Q: What does HSE06 give for TiCu3LiTe4 [P-43m]?
A: The lowest ω_opt(Γ) (< 0 if imaginary) is 55.64 cm-1.

Q: What does PBEsol give for GaInB3Sb5 [Cm]?
A: The calculated VBM–CBM gap is 0.0 eV.

Task: estimate the PBEsol result for MgB2GeN4 [I-42m] (at 8 GPa).
Answer: calculated VBM–CBM gap 3.0 eV

Q: What does r2SCAN+SOC give for ordered In0.4Al0.6As [I-4m2] (at 4 GPa)?
A: The calculated minimum direct energy gap is 1.571 eV.

Q: What does PET-OMAD-S (machine-learned potential) give for Mg5STe4 [I-4m2] (remark: without LO-TO splitting)?
A: The highest-frequency Γ mode without LO–TO splitting is 301 cm-1.

Q: What does PBEsol give for NbPd4 [I4/m] (-1% biaxial strain in the (001) plane)?
A: The lowest ω_opt(Γ) (< 0 if imaginary) is 140.5 cm-1.

Task: estimate the HISS result for Ta2MoVS8 [Pmm2].
Answer: maximum spin magnetic moment on a single atom 1.655 μB

Task: estimate the HSE06 result for lithium superoxide (LiO2) [P2_1/c] (remark: without LO-TO splitting).
Answer: highest-frequency Γ mode without LO–TO splitting 1316 cm-1

Task: estimate the MS2 result for Ga2Ag2S3Te [C2] (-0.75% biaxial strain in the (010) plane).
Answer: calculated VBM–CBM gap 1.1 eV

Q: What does PBEsol give for Ga2AlAg3Au3Y3 [Imm2]?
A: The density of electronic states g(E) within roughly 0.4 eV on either side of the Fermi level is 0.375 states/eV per atom and the Γ-point frequency of the computational cell's topmost phonon branch is 226.6 cm-1.

Task: estimate the MACE-MPA-0 (machine-learned potential) result for Zr6C2O [P-31m].
Answer: bulk modulus K 136 GPa

Task: estimate the PET-OMAD-S (machine-learned potential) result for ZnBe3Se4 [P-43m].
Answer: average lattice thermal conductivity at 300 K 29.11 W/(m K) and Tr(κL)/3 at 300 K with zero isotopic mass variance 33.38 W/(m K)

Q: What does r2SCAN give for HgCdBeSe3 [Cm]?
A: The V/N is 25 Å³/atom.

Task: estimate the PBEsol result for SrAs2Se3S [P1] (remark: doubtful).
Answer: εs 22

Task: estimate the HSE06+BSE result for Hf2PbBaO6 [Cm].
Answer: refractive index n at 589 nm with electron-hole interaction 2.229

Q: What does HSE06 give for SrBa2As2 [P-3m1]?
A: The lowest ω_opt(Γ) (< 0 if imaginary) is 70.86 cm-1.

Task: estimate the PBEsol result for NbCsNa2O4 [I-42m] (-3% biaxial strain in the (001) plane, other dimensions held).
Answer: energy difference ΔE with respect to the unstrained lattice 13.52 meV/atom and average in-plane stress (tensile positive) -4.141 GPa

Task: estimate the PBEsol result for BaS2 [I4/mmm] (remark: doubtful).
Answer: directional harmonic mean hole mass ⟨1/mh*⟩⁻¹ 1.009 m_e

Q: What does r2SCAN+D3(BJ)-ATM give for Sc2N [I4_1/amd]?
A: The V/N is 16 Å³/atom.

Q: What does HSE06 give for Hf2In2O7 [C2/m]?
A: The density is 7.021 g/cm^3, the mean nearest-neighbour distance is 1.982 Å, the unit cell dimension a is 6.729 Å, the lattice constant b is 9.113 Å, the lattice parameter c is 5.474 Å and the β angle of the conventional unit cell is 100.1 °.

Q: What does PET-OMat-S (machine-learned potential) give for AuMoZrHf [F-43m] (remark: without LO-TO splitting)?
A: The highest-frequency Γ mode without LO–TO splitting is 180 cm-1.

Task: estimate the LDA result for Ga3In3P4As2 [P3m1] (remark: doubtful: the gap is so narrow that the bands may be crossed or inverted).
Answer: calculated minimum direct energy gap 0.050 eV

Task: estimate the PET-MAD-S 1.6 (machine-learned potential) result for ZnBeTeSe [Pmc2_1].
Answer: bulk modulus K 57 GPa

Task: estimate the MACE-MPA-0 (machine-learned potential) result for HfSi2GeSe8 [Cmm2].
Answer: lowest ω_opt(Γ) (< 0 if imaginary) -102.9 cm-1